| Crystal | Symmetry | System | Functional | Remark | Result | measured |
|---|---|---|---|---|---|---|
| monoclinic ScInGe2Al2O8 | No. 6 | at 3 GPa | PBE | - | V/N 11.8 A^3/atom | - |
| wurtzite zinc(II) selenide | No. 186 | - | PBEsol | - | compression modulus 65 GPa | ZnSe (F-43m): bulk modulus = 61.8 GPa |
| hexagonal titania | No. 180 | ε_biax = +2% in the (10-10) plane, all other strains zero | optB88-vdW | - | strain-induced change in total energy 8.089 meV per atom; mean biaxial stress (tension positive) 3.228 GPa | - |
| trigonal Au2BiInO4 | No. 164 | - | MACE-MPA-0 (machine-learned potential) | - | formation enthalpy -0.95 eV atom⁻¹ | - |
| trigonal GST-147 | - | - | r²SCAN+rVV10 | - | V/N 31.7 A^3/atom | - |
| monoclinic WMo3O12 | No. 6 | - | r²SCAN+rVV10 | doubtful: it includes the strain energy of another functional's geometry | formation enthalpy -2.10 eV atom⁻¹ | - |
| orthorhombic Hf3CoNiSi3 | No. 38 | - | PBE | - | largest Hf–ligand distance in the first coordination shell 3.414 Å | - |
| rhombohedral SiGe | No. 166 | under biaxial strain of -1.5% in the (11-20) plane | GW (G₀W₀@PBE) | - | calculated smallest valence-to-conduction band gap at the same k-point 1.438 eV | - |
| monoclinic Pd2Se3S | No. 4 | under biaxial strain of +1.5% in the (001) plane | rev-vdW-DF2 | - | a-axis lattice constant 5.974 Å; lattice constant b 5.875 Å; lattice constant c 6.972 Å; crystal density 6.540 g/cm³; avg. NN distance rNN 2.383 Å; smallest first-neighbour distance of selenium 2.271 Å | - |
| monoclinic Ba2LaTaO6 | No. 12 | under biaxial strain of -2% in the (001) plane | PBEsol | - | a-axis lattice constant 10.28 Å; lattice constant b 5.941 Å; lattice constant c 6.187 Å; crystal density 7.316 g/cm³; avg. NN distance rNN 2.179 Å; smallest first-neighbour distance of tantalum 1.995 Å | - |
| monoclinic FeCoNb2O8 | No. 8 | - | PBE+U | - | a-axis lattice constant 9.087 Å; lattice constant b 6.690 Å; lattice constant c 6.149 Å; conventional unit-cell parameter β 132.5 deg | - |
| hexagonal Sc2InAlO6 | No. 187 | - | r²SCAN0 | - | calculated bandgap 5.17 eV | - |